Calculations on Ge1 Ni2 Si1 Ta2 (space group Pmc21) with GGA-PBEsol (remark: without LO-TO splitting) yield a top zone-centre optical mode of 425 1/cm.

With PET-MAD-S 1.6 (machine-learned potential), we obtain for Al4 Ba1 Pt4 (space group I4/m) (remark: without LO-TO splitting) a top zone-centre optical mode of 379 1/cm.

Calculations on Sr3Ca4 (space group I4/mmm) with PET-MAD-S 1.6 (machine-learned potential) (remark: doubtful: it relaxed to a cell whose proportions differ from the given one's by over 8%; without LO-TO splitting) yield a top zone-centre optical mode of 147 1/cm.

Calculations on Al1 Cr1 Mn1 (space group I4mm) with GGA-PBEsol (remark: without LO-TO splitting) yield a top zone-centre optical mode of 430 1/cm.